First-principles data

crystal; space group; system; theory; result
Sr2MgRh4As3; C222; Ga substituting for As (4-fold site), 1 in 9; MACE-MPA-0 (machine-learned potential); substitution energy 0.36 eV
HfTiInAl; I4/mmm, No. 139; -; r2SCAN+rVV10+SOC; formation energy -0.36 eV per atom